HSE06 ΔSCF on r²SCAN geometries gives O-site S paired with O-site C in α-quartz silica (space group P3$_2$21) (charge 0, atom: S with 1 C at 1.78 Å and 2 Si at 2.16 to 2.23 Å, part of the defect) (remark: such values missed their lab check, which had only other elements) a S 2p BE shift referenced to the sulfur-on-oxygen defect with charge 0 of 1.70 eV.